Computed values

Ba2Ru2Ga5 in P4/mmm by r2SCAN → average atomic basin volume of barium from Bader analysis 29.6 Å^3, average atomic basin volume of ruthenium from Bader analysis 27.6 Å^3, average atomic basin volume of gallium from Bader analysis 24.1 Å^3
CaIr4In2Ge4 in I-42m by r2SCAN → average atomic basin volume of calcium from Bader analysis 14.3 Å^3, average atomic basin volume of iridium from Bader analysis 22.1 Å^3, average atomic basin volume of indium from Bader analysis 19.1 Å^3, average atomic basin volume of germanium from Bader analysis 16.9 Å^3